r²SCAN run on YbPd2Si2 (space group I4/mmm) finished: lattice constant a = 4.186 Å, lattice constant c = 9.751 Å [lab value: a = 4.099 Å (ThCr2Si2 type)]
GGA-PBEsol run on B5N4P (space group I-4), (100) surface, 12.1 Å film finished: ionization potential = 5.51 eV
optB86b-vdW run on Al3Pt2Rh (space group P4/mmm, #123), (110) facet, 4.1 Å film finished: density of states within about 0.2 eV of the Fermi level = 0.580 states/eV per atom
HISS+SOC run on ordered Cs0.5Rb0.5HCl2 (space group I422, #97), (100) facet, 14.3 Å film finished: electron affinity = 1.27 eV
vdW-DF-C09 run on IrLaOSb (space group P4/nmm, #129), (100) facet, 6.3 Å film (remark: doubtful: it includes the strain energy of another functional's geometry) finished: surface energy = 1.49 J/m2
SevenNet-l3i5 (machine-learned potential) run on C6MoNb5 (space group P-62m, #189) finished: transverse speed of sound in a polycrystal = 4.285 km/s, elastic Debye temperature = 626.4 K
DFT-LDA run on HgTeSe2 (space group C2/m), sheet, 1 layer finished: ionization potential = 5.60 eV
GGA-PBEsol run on Li3MgAl4 (space group P-4m2), Zn substituting for Li (14-fold site), 1 in 12 finished: substitution energy = 0.26 eV
r2SCAN+D3(BJ) run on C3Ti3V (space group Cmcm, #63), neutral vacant Ti site (Va_{Ti}) (site 2 of 2), 28-atom cell, from the pure elements finished: formation energy = 7.40 eV
DFT-LDA run on BaCa (space group R-3m), Y substituting for Ca, 1 in 16 (remark: doubtful: it includes the strain energy of another functional's geometry) finished: substitution energy = 0.70 eV
PET-OMAD-S (machine-learned potential) run on Sc8As2SeS5 (space group Immm) finished: transverse speed of sound in a polycrystal = 3.592 km/s, elastic Debye temperature = 452.8 K
MACE-MPA-0 (machine-learned potential) run on CuPN2 (space group I-42d), Cr substituting for P, 1 in 8 finished: substitution energy = 0.17 eV
SCAN+rVV10 run on Mg2Pd3Sc3 (space group P6_3/mcm, #193) finished: density of states within about 0.4 eV of the Fermi level = 0.719 states/eV per atom
GGA-PBEsol run on ordered GaP0.125As0.875 (space group Pmm2, #25) finished: calculated widest gap near the Fermi level = 0.563 eV, calculated gap between filled and empty levels = 0.563 eV
MS-PBEl run on Ir8Sr3Y (space group Cm, #8), neutral He interstitial (He_{i}), 36-atom cell finished: density of states within about 0.4 eV of the Fermi level = 0.801 states/eV per atom
MS-PBEl run on Ta9VMo6 (space group Cm), close pair (remark: doubtful: it includes the strain energy of another functional's geometry) finished: interaction energy of the pair (negative for attraction) = -0.050 eV
DFT-LDA run on Se6Sn2Zr (space group R-3, #148) finished: density of states within about 0.2 eV of the Fermi level = 0.229 states/eV per atom
HSE run on Pt2RhZn4 (space group I4/mmm, #139), neutral interstitial Pt (Pt_{i}), 28-atom cell finished: density of states within about 0.4 eV of the Fermi level = 0.208 states/eV per atom
r²SCAN run on AsCoPd5 (space group P4/mmm, #123), neutral Pd antisite on the As site (PdAs), 28-atom cell, from the pure elements finished: formation energy = 3.04 eV
PBEsol+DMFT run on GaMn2Zn (space group Fm-3m, #225), (110) facet, 8.3 Å film finished: largest lasting moment of a d shell in the paramagnet = 3.685 μB, largest instantaneous moment of a d shell = 3.779 μB
GGA-PBEsol run on Au2Mg4Ni (space group R-3m, #166), neutral Au antisite on the Ni site (AuNi), 28-atom cell, from the pure elements finished: formation energy = -0.92 eV
HSE run on AuGa (space group P6_3/mmc, #194) finished: density of states within about 0.2 eV of the Fermi level = 0.285 states/eV per atom, mean Fermi velocity = 12.32 10⁵ m/s
DFT-LDA run on Al3CuNi3 (space group R3m, #160), (11-20) facet, 5.3 Å film finished: density of states within about 0.2 eV of the Fermi level = 1.066 states/eV per atom, spin polarisation near the Fermi level = -37.34 %, largest spin moment on one atom = 0.596 μB
mBEEF run on ordered Cd0.2Zn0.8S0.4Se0.6 (space group R3m, #160), (11-20) facet, 6.0 Å film finished: electron affinity = 3.77 eV